First-principles data

crystal & space group & functional & result \\
\hline
MoLa$_{2}$O$_{5}$ & P4/m, #83 & r2SCAN+U & magnetic moment 0.0 μB/atom \\
TlFrCl$_{3}$ & R$\bar{3}$, #148 & r2SCAN+rVV10 & formation energy -1.6 eV/atom \\
CuAmF6 & Fm-3m & r2SCAN meta-GGA & sizes of spin moments (with spin-orbit coupling, Cu) 0.87 μB; sizes of spin moments (with spin-orbit coupling, Am) 4.41 μB; net spin moment (with spin-orbit coupling) 3.84 μB per formula unit \\
MoGd$_{2}$LiO$_{6}$ & C2/m, #12 & r2SCAN+U & nearest neighbours (Mo–O) 1.90 Å; nearest neighbours (Li–O) 2.04 Å; nearest neighbours (Gd–O) 2.29 Å \\
La3AuAl3Ge2 & P-62m & r2SCAN meta-GGA & interband ε2 (3 eV) 19; interband ε2 (5 eV) 7.1 \\
BiNa$_{2}$IO$_{6}$ & P2$_{1}$/c, #14 & r2SCAN meta-GGA & mean Bader basin volume (Na) 8.2 Å³; mean Bader basin volume (Bi) 17.5 Å³; mean Bader basin volume (I) 8.5 Å³; mean Bader basin volume (O) 14.7 Å³ \\
Al$_{3}$Rh$_{2}$NiZr$_{2}$Hf & Amm2, #38 & r2SCAN meta-GGA & absorption of a small sphere in water (400 to 700 nm) 13 μm²/μm³; absorption of a small sphere in water (700 to 1350 nm) 4.2 μm²/μm³ \\
CaTlNaF$_{6}$ & P4$_{2}$nm, #102 & r2SCAN meta-GGA & mean Bader basin volume (Na) 8.2 Å³; mean Bader basin volume (Tl) 15.3 Å³; mean Bader basin volume (Ca) 12.0 Å³; mean Bader basin volume (F) 17.3 Å³ \\
AuCuCa$_{3}$ & C2/m, #12 & r2SCAN meta-GGA & field gradient Vzz (Cu) 3.86 ×10²¹ V/m²; field gradient's asymmetry (Cu) 0.45; quadrupole coupling size (Cu) 20.5 MHz; highest NQR line (Cu) 10.6 MHz \\
Sn$_{6}$Ni$_{6}$Ca & Immm, #71 & r2SCAN meta-GGA & resistivity times mean free path along worst axis 24.9 ×10⁻¹⁶ Ω m² \\
Ag$_{2}$BaSiTe$_{2}$S$_{2}$ & C2, #5 & r2SCAN+rVV10 & field gradient Vzz (Te) 34.4 ×10²¹ V/m²; field gradient's asymmetry (Te) 0.87; field gradient Vzz (S) 9.57 ×10²¹ V/m²; field gradient's asymmetry (S) 0.65; quadrupole coupling size (S) 16.1 MHz; highest NQR line (S) 8.57 MHz \\
Pa$_{2}$Pb$_{2}$O$_{7}$ & Cmmm, #65 & r2SCAN meta-GGA & electrons per atom (filled shells, Pa 5f) 1.4; band centre from the valence band top (filled shells, Pa 5f) -2.18 eV; electrons per atom (filled shells, O 2p) 4.7; band centre from the valence band top (filled shells, O 2p) -2.56 eV \\